Y₂Sc₂ZrP₃ (space group P4/nmm, No. 129) by r2SCAN+rVV10 → formation energy -1.3 eV per atom
FeCoAl₂ (space group P4/mmm, No. 123) by r²SCAN → maximum atomic magnetic moment μ_max 2.10 Bohr magnetons, μ_0M_s 0.00 T, absolute DOS spin polarization at EF 0.00 %, energy gain of the FM state over the most stable alternative spin configuration -15 meV per magnetic atom